Simulation summary

## Zr3S2Te4 (P3m1)
rev-vdW-DF2 results
DOS near E$_{F}$ (about ±0.2 eV): 0.275 states/eV per atom

## ThBi (R-3m)
DFT-PBEsol results
cell volume per atom: 29.9 Å³/atom

## TlNiInF6 (P312)
CHGNet 0.3.0 (machine-learned potential) results
cell volume per atom: 18.0 Å³/atom

## O1-NiO$_{2}$, -3% uniaxial strain along [0001]
rVV10 results
remark: doubtful: it relaxed to a cell whose proportions differ from the given one's by over 8%
cell volume per atom: 9.7 Å³/atom

## TiPdGe (Pnma), at 20 GPa
OFR2 results
DOS near E$_{F}$ (about ±0.4 eV): 0.367 states/eV per atom

## SOBr2 (P21/m)
rev-vdW-DF2 results
calculated minimum direct energy gap: 2.134 eV

## CrPt3 (P63/mmc), spins 90° spiral
AM05 results
net magnetic moment μ: 0.00 Bohr magnetons per atom
lab value: CrPt3 (Cu3Au type, Pm-3m): saturation moment per atom = 0.545 μB (0 K, ordered state)

## Ba$_{2}$Y$_{2}$Sn$_{2}$O (I4/mmm)
MACE-MPA-0+D3(BJ) (machine-learned potential) results
cell volume per atom: 29.4 Å³/atom